Calculated properties

r²SCAN predicts that a hydroxyl's H at interstitial H (charge -1; with two electrons trapped on metals) in amorphous indium-gallium oxide (2:1 In:Ga) (remark: such values missed their lab check, which had only other elements; a learned potential made the glass; most sites may ionize in a larger cell; some sites aren't minima in HSE06; some sites include a lasting rearrangement of the glass; most sites are probably less stable than at charge +1) has a magnitude of the ²H quadrupole coupling constant C_Q (e²qQ/h), mean of 14 sites whose O bonds to 3 In of 0.236 MHz and an absolute ²H quadrupole coupling constant C_Q, averaged over the 4 sites where the attached O is coordinated by 1 In and 1 Ga of 0.246 MHz.